DFT results

crystal; system; theory; remark; result
4H-silicon carbide; nearest-neighbor Si_C–Oᵢ pair, 4H polytype, charge 0, C1 symmetry, local vibrational mode: the highest of 3 found about its light atoms, an asymmetric Si-O-Si stretch; r2SCAN meta-GGA; the structure changed as it relaxed; "ν_harm 1213 cm⁻¹; harmonic frequency ω with the defect oxygen atom labeled as ¹⁸O instead of ¹⁶O 1162 cm⁻¹; wavenumber ν̃ in the harmonic approximation (Si-30 replacing Si-28 on the defect's Si site) 1210 cm⁻¹; harmonic LVM frequency ω with one ³⁰Si instead of ²⁸Si at a distance of 1.58 Å from the defect O atom 1209 cm⁻¹"
reaction TaNCl* + H* → TaN* + HCl* on N-terminated ε-TaN(10-11); -; rev-vdW-DF2; "this method missed its lab check; only an estimate, as no saddle converged; a reactant or product has no intact minimum"; activation barrier from reactants adsorbed at infinite separation 3.52 eV
A-lanthanum oxide; Ti_La; G0W0@r2SCAN + r2SCAN relaxation energies; "less sure for a partly filled d or f shell; r2SCAN misplaces the host's 4f levels; a charge may not be stable; the host's gap may be too narrow; not converged with the cell's size; not checked against measurements"; "trap level Et − Ev (0/-) 4.71 eV; trap level Et − Ev (-/2-) 5.21 eV"
Zn(C₂H₅)₂F* fragmentation step giving Zn(C₂H₅)F* + C₂H₅* on an Rh(111) slab; -; harmonic transition-state theory on rev-vdW-DF2; "this method missed its lab check on barriers; no saddle, as the path falls straight to the products; a reactant or product has no intact minimum; further bonds break past the saddle"; lg(k_rev/s⁻¹) at 300 °C, site-normalised, unit coverages 7.0